Simulation summary

In2GaAl2Sb5 (space group R3m), at 1 GPa | DFT-r2SCAN | lattice parameter a 4.438 angstrom | unit-cell edge length c 54.47 angstrom | calculated density 5.158 g/cm3 | mean nearest-neighbour (NN) spacing 2.692 angstrom